scandium trialuminide (#221), L1₂, equal biaxial tensile strain within (110), zero stress normal to the plane
functional: r²SCAN
remark: past the first instability in r2SCAN
length of the most stretched Al–Al bond at 14% biaxial strain: 3.291 Å
length of the most stretched Al–Al bond at 16% biaxial strain: 3.349 Å
length of the most stretched Al–Al bond at 18% biaxial strain: 3.407 Å
length of the most stretched Al–Al bond at 20% biaxial strain: 3.464 Å
length of the most stretched Al–Al bond at 22% biaxial strain: 3.522 Å
length of the most stretched Al–Al bond at 24% biaxial strain: 3.580 Å